formula, method, remark, result
"dissociative electron ionisation of an isolated Co(SiH3)(CO)2 molecule into Co(CO)2⁺, neutral SiH3 and 2 outgoing electrons", B2GP-PLYP-D3(BJ)//ωB97X-D3(BJ), not checked against measurements; a ground state's spin is unsure, thermochemical threshold energy at 0 K 8.77 eV
gas-phase reaction WCl3(OiPr)3 → WCl3(OiPr)2 + OiPr, a collision-limit estimate on ωB97M-V//PBE0-D3(BJ), not checked against measurements, log10 of an upper bound on the high-pressure rate constant in s⁻¹ (200 °C) -10.4; log10 of an upper bound on the high-pressure rate constant in s⁻¹ (300 °C) -4.9; log10 of an upper bound on the high-pressure rate constant in s⁻¹ (400 °C) -1.1